gas-phase dissociative ionization e⁻ + CrO2HEt → CrO2H + C2H5⁺ + 2 e⁻ by CCSD(T)//ωB97X-D3(BJ) (remark: not checked against measurements; some of this molecule's thresholds have a large triples correction) → thermochemical reaction threshold ΔE(0 K) 10.86 eV
gas-phase ion-pair formation e⁻ + InMe2(NHMe) → InMe(NHMe)⁺ + CH3⁻ + e⁻ by ωB97M-V//ωB97X-D3(BJ) (remark: not checked against measurements) → thermochemical reaction threshold ΔE(0 K) 8.84 eV
electron-induced dipolar dissociation of gaseous BiI3 into I⁻ and BiI2⁺ by B2GP-PLYP-D3(BJ)//ωB97X-D3(BJ) (remark: not checked against measurements) → thermochemical reaction threshold ΔE(0 K) 6.71 eV
gas-phase reaction e + BFI2 → BI2 + F⁺ + 2e by CCSD(T)//ωB97X-D3(BJ) (remark: not checked against measurements) → thermochemical reaction threshold ΔE(0 K) 24.17 eV
gas-phase dissociative ionization e⁻ + Ir(iPr-amd)(CO) → Ir(iPr-amd) + CO⁺ + 2 e⁻, iPr-amd: N,N'-diisopropylacetamidinato by PBE0-D3(BJ)//ωB97X-D3(BJ) (remark: not checked against measurements) → thermochemical reaction threshold ΔE(0 K) 17.37 eV
the gas-phase dissociative ionization e⁻ + CH2OMe → HCHO + CH3⁺ + 2 e⁻, parent molecule: methoxymethyl radical by PBE0-D3(BJ)//ωB97X-D3(BJ) (remark: not checked against measurements) → thermochemical reaction threshold ΔE(0 K) 10.50 eV
gas-phase ion-pair formation e⁻ + Mo(O)EtCl → Mo(O)Et⁺ (rearranged) + Cl⁻ + e⁻ by ωB97M-V//ωB97X-D3(BJ) (remark: not checked against measurements; a ground state's spin is unsure) → thermochemical reaction threshold ΔE(0 K) 8.14 eV
electron-induced dipolar dissociation of gaseous FeH(CO)3 into H⁻ and Fe(CO)3⁺ by r2SCAN-D4//ωB97X-D3(BJ) (remark: not checked against measurements) → thermochemical reaction threshold ΔE(0 K) 9.75 eV
the gas-phase dissociative ionization e⁻ + InMe2(GeH3) → InMe2⁺ + GeH3 + 2 e⁻ by B2GP-PLYP-D3(BJ)//ωB97X-D3(BJ) (remark: not checked against measurements) → thermochemical reaction threshold ΔE(0 K) 8.46 eV
the gas-phase dissociative ionization e⁻ + Ti(NMe2) → Ti⁺ + NMe2 + 2 e⁻ by CCSD(T)//ωB97X-D3(BJ) (remark: not checked against measurements; a ground state's spin is unsure) → thermochemical reaction threshold ΔE(0 K) 9.90 eV
the gas-phase dissociative ionization e⁻ + CH2SiH3 → SiH3CH⁺ (rearranged) + H + 2 e⁻, parent molecule: silylmethyl radical by PBE0-D3(BJ)//ωB97X-D3(BJ) (remark: not checked against measurements) → thermochemical reaction threshold ΔE(0 K) 11.01 eV
gas-phase dissociative ionization e⁻ + InF3(SMe2) → InF2(SMe2)⁺ + F + 2 e⁻ by B2GP-PLYP-D3(BJ)//ωB97X-D3(BJ) (remark: not checked against measurements) → thermochemical reaction threshold ΔE(0 K) 11.93 eV
gas-phase dissociative electron attachment e⁻ + InEt2Cl → InEt2 + Cl⁻ by ωB97M-V//ωB97X-D3(BJ) (remark: not checked against measurements) → thermochemical reaction threshold ΔE(0 K) 0.80 eV
gas-phase reaction e + WSCl3 → WCl3 + S⁺ + 2e by B2GP-PLYP-D3(BJ)//ωB97X-D3(BJ) (remark: not checked against measurements) → thermochemical reaction threshold ΔE(0 K) 15.53 eV
gas-phase DEA reaction C6F14 + e⁻ → CF3CF2CF2CF2CF2CF2 + F⁻, parent molecule: perfluorohexane by PBE0-D3(BJ)//ωB97X-D3(BJ) (remark: not checked against measurements) → thermochemical reaction threshold ΔE(0 K) 1.88 eV
gas-phase DEA reaction CCl2I2 + e⁻ → CClI2 + Cl⁻ by PBE0-D3(BJ)//ωB97X-D3(BJ) (remark: not checked against measurements) → thermochemical reaction threshold ΔE(0 K) -0.79 eV
ClO2⁻ + O dissociation channel of electron attachment to an isolated ClO3 molecule by PBE0-D3(BJ)//ωB97X-D3(BJ) (remark: not checked against measurements) → thermochemical reaction threshold ΔE(0 K) -0.30 eV
gas-phase ion-pair formation e⁻ + CF3CHFCF3 → i-C3F7⁺ + H⁻ + e⁻, parent molecule: 1,1,1,2,3,3,3-heptafluoropropane by ωB97M-V//ωB97X-D3(BJ) (remark: not checked against measurements) → thermochemical reaction threshold ΔE(0 K) 13.48 eV
dissociative ionization of gaseous Si(CF3)F2 to SiF2⁺ + CF3 + 2e⁻ by electron impact by ωB97M-V//ωB97X-D3(BJ) (remark: not checked against measurements) → thermochemical reaction threshold ΔE(0 K) 12.09 eV
gas-phase reaction e + GeCl3(NC4H8) → NC4H8⁺ + GeCl3⁻ + e (ion-pair formation, rearranged cation), ligand: pyrrolidino by PBE0-D3(BJ)//ωB97X-D3(BJ) (remark: not checked against measurements) → thermochemical reaction threshold ΔE(0 K) 4.44 eV
O⁺ + CN⁻ ion-pair channel of gas-phase NCO under electron impact, parent molecule: the neutral radical of the isocyanato ligand by CCSD(T)//ωB97X-D3(BJ) (remark: not checked against measurements) → thermochemical reaction threshold ΔE(0 K) 15.34 eV
dissociative ionization of gaseous SiH2(SH) to SiH2⁺ + SH + 2e⁻ by electron impact by B2GP-PLYP-D3(BJ)//ωB97X-D3(BJ) (remark: not checked against measurements) → thermochemical reaction threshold ΔE(0 K) 11.78 eV
the gas-phase dissociative electron attachment e⁻ + MoOF2 → MoF2⁻ + O by CCSD(T)//ωB97X-D3(BJ) (remark: not checked against measurements; some of this molecule's thresholds have a large triples correction; a ground state's spin is unsure) → thermochemical reaction threshold ΔE(0 K) 5.44 eV
MoO2H⁻ + H dissociation channel of electron attachment to an isolated MoO2H2 molecule by r2SCAN-D4//ωB97X-D3(BJ) (remark: not checked against measurements) → thermochemical reaction threshold ΔE(0 K) 0.86 eV
InI2⁻ + Cl dissociation channel of electron attachment to an isolated InClI2 molecule by B2GP-PLYP-D3(BJ)//ωB97X-D3(BJ) (remark: not checked against measurements) → thermochemical reaction threshold ΔE(0 K) 0.26 eV
dissociative electron ionisation of isolated WF3(OH) (products: WF3, OH⁺, 2 e⁻) by B2GP-PLYP-D3(BJ)//ωB97X-D3(BJ) (remark: not checked against measurements; a ground state's spin is unsure) → thermochemical reaction threshold ΔE(0 K) 17.58 eV
the gas-phase dissociative ionization e⁻ + i-C4H10 → iPr + CH3⁺ + 2 e⁻, parent molecule: isobutane by PBE0-D3(BJ)//ωB97X-D3(BJ) → thermochemical reaction threshold ΔE(0 K) 13.54 eV
the gas-phase dissociative ionization e⁻ + SiBr3 → SiBr2 + Br⁺ + 2 e⁻ by B2GP-PLYP-D3(BJ)//ωB97X-D3(BJ) (remark: not checked against measurements) → thermochemical reaction threshold ΔE(0 K) 13.88 eV
gas-phase DEA reaction HNO3 + e⁻ → NO3 + H⁻, parent molecule: nitric acid by ωB97M-V//ωB97X-D3(BJ) (remark: not checked against measurements) → thermochemical reaction threshold ΔE(0 K) 3.67 eV
the gas-phase dissociative ionization e⁻ + SeMe(SMe) → SeMe⁺ + SMe + 2 e⁻ by r2SCAN-D4//ωB97X-D3(BJ) (remark: not checked against measurements) → thermochemical reaction threshold ΔE(0 K) 11.15 eV
the gas-phase dissociative electron attachment e⁻ + GaMeCl → GaMe + Cl⁻ by ωB97M-V//ωB97X-D3(BJ) (remark: not checked against measurements) → thermochemical reaction threshold ΔE(0 K) -0.70 eV
loss of a neutral Sn atom on electron ionization of gaseous Sn(OH) to leave OH⁺ and 2 free electrons by B2GP-PLYP-D3(BJ)//ωB97X-D3(BJ) (remark: not checked against measurements; an atom's spin-orbit lowering may be too small) → thermochemical reaction threshold ΔE(0 K) 16.66 eV